With r²SCAN, we obtain for MgPt(BO3)2 (R-3) an electron effective mass of 3.50 m0. Calculations on C5H10Cl4N3O2P3 (P-1) with r2SCAN+rVV10 yield an electron effective mass of 4.90 m0. Calculations on BaCoO3 (C2) with r2SCAN+U yield an electron effective mass of 4.20 m0. With r2SCAN+rVV10, we obtain for TiS3 (Cmcm) an electron effective mass of 0.89 m0. Calculations on TlCoZrSe3 (P21/m) with r2SCAN+rVV10 yield an electron effective mass of 0.88 m0. Calculations on ZnCrRhO4 (Imma) with r2SCAN+U yield an electron effective mass of 0.70 m0. With r²SCAN, we obtain for CsYW2O8 (P-3m1) an electron effective mass of 1.40 m0. Calculations on NaLi3Pa2Se6 (C2/m) with r²SCAN yield an electron effective mass of 5.00 m0. With r2SCAN+rVV10, we obtain for NaAlI4 (Pnma) an electron effective mass of 1.00 m0. With r2SCAN+rVV10, we obtain for AcHIBr (R3m) an electron effective mass of 0.64 m0. Calculations on Ba2PbYbO6 (P-1) with r²SCAN yield an electron effective mass of 1.80 m0. With r2SCAN+rVV10, we obtain for C4H12CuN2O4 (P21/c) an electron effective mass of 8.00 m0. With r²SCAN, we obtain for Rb2Ca2NpO6 (C2/m) an electron effective mass of 20.00 m0. With r2SCAN+U, we obtain for InCrO3 (Pnma) an electron effective mass of 0.36 m0. With r²SCAN, we obtain for Na2CeTiSe4 (P2/m) an electron effective mass of 2.00 m0. Calculations on LaTeF (P4/nmm) with r²SCAN yield an electron effective mass of 0.47 m0.